Q: What does HSE06 on r²SCAN geometries give for an O atom (neighbours Ga at 1.89 Å (which has 3 O), Ga at 1.97 Å (4 O), In at 2.12 Å (5 O); 2.36 Å from the defect) at an O vacancy (charge +1; the missing O was bonded to 2 In, 1 Ga and 1 Zn; nearest metals Ga at 1.8 Å, Zn at 2.3 Å, In at 2.4 Å, In at 3.1 Å and Ga at 3.7 Å) in amorphous InGaZnO4 of low density (5.24 g/cm³) (remark: not checked against measurements; a learned potential made the glass; this form is never the stable one in HSE06)?
A: The isotropic component of the ¹⁷O hyperfine tensor is -111 MHz, the ¹⁷O hyperfine principal value (smallest in magnitude) is -100 MHz, the ¹⁷O hyperfine tensor eigenvalue of second-largest magnitude is -100 MHz and the largest-magnitude ¹⁷O A-tensor principal component is -134 MHz.